compound  symmetry  functional  remark  energy of mixing from Ti5In and Mg5In in the Amm2 structure [meV/atom]
InTi3Mg2  Amm2  revTPSS  doubtful: it includes the strain energy of another functional's geometry  151.8